Computed values

r²SCAN gives Ca3(BO3)2 (P-1) a ∂E_g/∂p of 14.9 meV/GPa, a computed dE_g/d ln V of -1.31 eV, a computed hydrostatic deformation potential of the lowest direct gap (dE/d ln V) of -1.31 eV and an inverse volume compressibility of 88.0 GPa. r2SCAN+rVV10 gives CsGdCdSe3 (Cmcm) a ∂E_g/∂p of 21.0 meV/GPa, a computed dE_g/d ln V of -0.53 eV, a computed hydrostatic deformation potential of the lowest direct gap (dE/d ln V) of -0.71 eV, a volume scaling exponent of the magnetic moment of 0.01 and an inverse volume compressibility of 25.1 GPa. r²SCAN predicts that CaSnO3 (Pnma) has a ∂E_g/∂p of 59.2 meV/GPa, a computed dE_g/d ln V of -9.84 eV, a computed hydrostatic deformation potential of the lowest direct gap (dE/d ln V) of -10.3 eV and an inverse volume compressibility of 166 GPa. When it is measured, the bulk modulus is 163 GPa. r2SCAN+rVV10 predicts that LaCuTeSe (P2_1/c) has a ∂E_g/∂p of -24.9 meV/GPa, a computed dE_g/d ln V of 1.51 eV, a computed hydrostatic deformation potential of the lowest direct gap (dE/d ln V) of 1.51 eV and an inverse volume compressibility of 60.7 GPa. r²SCAN gives BaMgMnS3 (Cmcm) a ∂E_g/∂p of -43.6 meV/GPa, a computed dE_g/d ln V of 2.19 eV, a computed hydrostatic deformation potential of the lowest direct gap (dE/d ln V) of 1.78 eV, a volume scaling exponent of the magnetic moment of 0.10 and an inverse volume compressibility of 50.2 GPa. r2SCAN+rVV10 predicts that KCaScCl6 (P-31c) has a ∂E_g/∂p of -22.8 meV/GPa, a computed dE_g/d ln V of 0.37 eV, a computed hydrostatic deformation potential of the lowest direct gap (dE/d ln V) of -0.17 eV and an inverse volume compressibility of 16.4 GPa. r²SCAN predicts that Ba5Re3O15Cl (P6_3cm) has a ∂E_g/∂p of 13.6 meV/GPa, a computed dE_g/d ln V of -0.79 eV, a computed hydrostatic deformation potential of the lowest direct gap (dE/d ln V) of -0.67 eV and an inverse volume compressibility of 57.7 GPa. r²SCAN predicts that SrTeF6 (C2/m) has a ∂E_g/∂p of -230 meV/GPa, a computed dE_g/d ln V of 5.24 eV, a computed hydrostatic deformation potential of the lowest direct gap (dE/d ln V) of 4.49 eV and an inverse volume compressibility of 22.8 GPa.